First-principles data

Calculations on ordered Zr$_{0.5}$Ti$_{0.5}$O$_2$ (Cm, no. 8) (+1% (001) biaxial strain) with LDA yield a CBM effective mass of 1.28 mₑ.

Calculations on Hf2ZrC3 (I4/mmm) with optB88-vdW yield a density of states within about 0.2 eV of the Fermi energy of 0.132 states/eV per atom.

With GFN1-xTB (tight binding), we obtain for Ga$_3$PAs$_2$ (Pmm2, no. 25) (+2% (100) biaxial strain) a cell volume per atom of 24.1 Å^3/atom.

Calculations on HfSiC$_2$ (P3m1, no. 156) (38% unlike-species pairs, P3m1 ordering) with PBE (remark: doubtful: it includes the strain energy of another functional's geometry) yield an E$_{rel}$ (reference: P3m1 ordering, 25% unlike pairs) of 24.48 meV/atom.

Calculations on a 2D sheet of HfPtS$_2$Te$_2$ (uniaxially strained by -0.75% along a shortest lattice vector) with PBEsol yield a vacuum work function of 4.63 eV.

Calculations on La$_2$MoN$_2$O$_2$ (P$\bar{6}$m2, no. 187) with RPBE yield a net magnetic moment μ of 0.16 Bohr magnetons per atom.

Calculations on SnSi7C8 (P3m1) (-2% uniaxial strain along [0001]) with MACE-MPA-0+D3(BJ) (machine-learned potential) yield a cell volume per atom of 10.9 Å^3/atom.

Calculations on CaVO$_3$ (Pm$\bar{3}$m, no. 221) (using the CaSnO$_3$ cell parameters) with r²SCAN yield a net magnetic moment μ of 0.20 Bohr magnetons per atom.